| formula | symmetry | system | method | result | lab value |
|---|---|---|---|---|---|
| tetragonal Mo5Si3 | I4/mcm | (100) surface | DFT-PBEsol | work function 4.16 eV | - |
| intermetallic TiCu3 | Fm-3m, cubic | (112)-oriented surface | r²SCAN+rVV10 | surface energy 2.25 J/m2 | - |
| lithium scandium selenide (LiSc3Se4) | I4/mmm, tetragonal | - | r²SCAN+rVV10 | shear modulus 51 GPa; Young's modulus 126 GPa | - |
| ordered Mg0.5Zn0.5O | Pmc2_1, orthorhombic | - | G0W0 with spin-orbit coupling | calculated band gap 4.70 eV | Mg0.5Zn0.5O (alloy): band gap 4.5 eV (film) |